Within PET-OMAD-S (machine-learned potential), zinc-blende gallium antimonide [F-43m, cubic] (+3% uniaxial strain along [111]) is found to have an atomic volume of 29.0 Å3/atom.
Within SevenNet-l3i5 (machine-learned potential), tetragonal TiAl2BaO6 [I-42m, tetragonal] is found to have an atomic volume of 11.0 Å3/atom.
monoclinic ordered Ge0.1875Si0.8125 [Cm, monoclinic] (+0.8% biaxial strain in the (001) plane) was studied in PBE, where its atomic volume equals 21.3 Å3/atom.
Within rev-vdW-DF2, trigonal Al2B4N3P3 [P3m1, trigonal] is found to have an atomic volume of 12.0 Å3/atom.